DFT results

formula; case; theory; remark; precursor-state adsorption energy before reaction (negative = bound) [eV]; E(separated products) − E(separated reactants) [eV]; reaction energy to the adsorbed product state, referenced to the separated reactants, before desorption [eV]; desorption energy of the gas-phase product [eV]
α-cristobalite SiO2(101) with 4.9 Q3 silanols (single Si-OH) per nm²; "reaction O-SiH(NMe2)2* + NH3 → O-SiH(NH2)(NMe2)* + HNMe2 (co-reactant's ligand exchange; following O-H* + SiH(NMe2)3 → O-SiH(NMe2)2* + HNMe2; the grafted Si is bonded to one O of the surface), lateral cell area of 1.63 nm²"; ωB97M-V//r²SCAN+rVV10 with a CCSD(T) cluster correction; not checked against measurements; -0.66; 0.23; -0.52; 0.75
H-terminated Si(001)-(2×1) stepped surface whose SB step edges are rebonded; "reaction Si2H6(g) + H* → Si2H5* + H2(g) (exchange with a surface group; the molecule's Si atom gives one of its own H atoms to the leaving group, and takes the surface's) at a surface Si atom that is rebonded to a step, lateral cell area of 4.73 nm²"; r²SCAN+rVV10; not checked against measurements; -0.37; -0.30; -0.36; 0.06